When gaseous VCl3(NMe2)⁻ (anion of: trichloro(dimethylamido)vanadium) is calculated with ωB97M-V//ωB97X-D3(BJ), the spin multiplicity of the ground state is 3.
We ran ωB97M-V//PBE0-D3(BJ) on gaseous VMeCl3 and found that its ground-state spin multiplicity is 2.
When gaseous MoCl4(OiPr) is calculated with ωB97M-V//PBE0-D3(BJ), the ground-state spin multiplicity is 2.
We ran ωB97M-V//PBE0-D3(BJ) on gaseous Ir(dmp)3 (dmp: 3-dimethylaminopropyl) and found that its ground-state spin multiplicity is 1.
We ran ωB97M-V//ωB97X-D3(BJ) on gaseous NiO(OH) (name: hydroxooxonickel) and found that its spin multiplicity of the ground state is 4.
We ran ωB97M-V//ωB97X-D3(BJ) on gaseous Al(SH)2⁻ (anion of: bis(sulfanyl)aluminium) and found that its spin multiplicity of the ground state is 1.
We ran ωB97M-V//ωB97X-D3(BJ) on gaseous Mo(CO)6⁻ (anion of: hexacarbonylmolybdenum) and found that its spin multiplicity of the ground state is 2.
When gaseous OsI⁻ (anion of: osmium monoiodide) is calculated with ωB97M-V//ωB97X-D3(BJ), the spin multiplicity of the ground state is 5.